| Crystal | Space group | System | Functional | Remark | Result | experiment |
|---|---|---|---|---|---|---|
| Sr₆Te₃Se₂S | No. 12 | at 300 K | r2SCAN+rVV10 | - | lattice contribution to the thermal conductivity along a within one grain of size 100 nm 3.5 W/(m·K); single-grain lattice thermal conductivity κ_l (b axis, 100 nm grain) 3.6 W/(m·K); κ_L ∥ c (within one 100 nm grain) 3.5 W/(m·K) | - |
| ordered Ge₀.₁₂₅Si₀.₈₇₅ | No. 215 | at 600 K | DFT-r2SCAN | - | upper cut-off frequency enclosing 50% of the integrated spectral thermal conductivity κ(ω) 81 cm^-1; upper cut-off frequency enclosing 90% of the integrated spectral thermal conductivity κ(ω) 209 cm^-1 | - |
| cuspidine (Ca₄Si₂O₇F₂) | - | - | DFT-r2SCAN | - | electronic contribution to the dielectric constant 2.65; ionic contribution to the dielectric constant 5.78; RI 1.63; optical birefringence 0.009; electronic zero-frequency reflectivity R(0) 0.057; optical polarizability 17.2 Å³ per formula unit | refractive index 1.595 (cuspidine, at 589 nm, single listed index) |
| Ba₂Zn₂Ga₂Cr₇Sn₂O₂₂ | No. 164 | - | r2SCAN+U | may be too low, without LO-TO splitting | highest phonon frequency ω_max 754 cm^-1 | - |